Calculations on a Cl substitutional on Te (site 2 of 2) in trigonal Ta2MoSe4Te2 [P3m1, #156] (sublattice concentration 1/8) with MS-PBEl (remark: doubtful: the cells may differ in a second way, such as a distortion that only some of them made, so their differences needn't come from the stated change) yield a density of states within about 0.4 eV of the Fermi energy of 0.526 states/eV per atom.
With GGA-PBEsol, we obtain for SrCaPt6Ga4 [P6/mmm] a polycrystalline shear modulus in the Voigt-Reuss-Hill approximation of 72.44 GPa, an E_Hill of 186.9 GPa, a c11 of 238.8 GPa, a c12 of 80.39 GPa, a c13 of 105.9 GPa and a c33 of 283.9 GPa.
Calculations on a slab cut parallel to the (100) plane of SnTe5 (approximately 11 Å thick, with Se on the outermost Te sites) with HSE06 yield a density of states within about 0.2 eV of the Fermi energy of 0.420 states/eV per atom.
With HSE06, we obtain for a (100) slab of orthorhombic Zn2TaN3 [Cmc2_1, #36] (9.7 Å slab) an EA of 2.75 eV.